Simulation summary

Formula; System; Theory; Remark; Result
2H-MoSe2 (P63/mmc) with Br on 2.08% of the Se sites (6.7×10²⁰ cm⁻³); bulk layered crystal, periodic array of neutral dopants, at the undoped r2SCAN+rVV10 lattice, no spin-orbit coupling; TASK on r2SCAN+rVV10 geometries; "not checked against measurements; its carriers are neither clearly free nor bound"; "energy of the conduction valley at 0.25 of the way from K to H relative to the band edge (undoped host) 0.032 eV; depth of the valence valley at K below the valence band edge (undoped host) 0.330 eV; change on doping in the depth of the valence valley at K below the valence band edge -0.009 eV"
2H-phase WSe2 (P63/mmc) with 6.25% substitution of F for Se (dopant density 2.0×10²¹ cm⁻³); bulk layered crystal, periodic array of neutral dopants, at the undoped r2SCAN+rVV10 lattice, site symmetry m, no spin-orbit coupling; LAK on r2SCAN+rVV10 geometries; "not checked against measurements; another form is close in energy, and other methods may prefer it"; "energy of the conduction valley at 0.25 of the way from K to H relative to the band edge (undoped host) 0.263 eV; change on doping in the energy of the conduction valley at 0.25 of the way from K to H relative to the band edge 0.005 eV; depth of the valence valley at K below the valence band edge (undoped host) 0.222 eV; change on doping in the depth of the valence valley at K below the valence band edge -0.005 eV"